Simulation summary

Al_i in Ge4Se3S (No. 2) (an ordered alloy) was studied in DD-RSH-CAM (remark: this charge state isn't settled), where its distance from the Al atom to its nearest neighbour, S (charge +3) equals 2.25 Å and its distance from the Al atom to its nearest neighbour, S (charge +1) equals 2.26 Å.